DFT results

crystal, symmetry, case, method, result
InGa2AlAs4, No. 115, uniaxial strain ∥ [100]: -1.2%, DFT-PBEsol, lowest optical phonon at the zone centre (negative if imaginary) 50.42 cm⁻¹
BaAl2TiO6, No. 123, -, SevenNet-l3i5 (machine-learned potential), formation energy -2.53 eV per atom